HfZrTiSe₆, sheet, biaxial strain ε∥ = +0.75%; RPBE; EA: 5.18 eV
YOBr, sheet, at the lattice parameters of SbOBr; rev-vdW-DF2; EA: 2.75 eV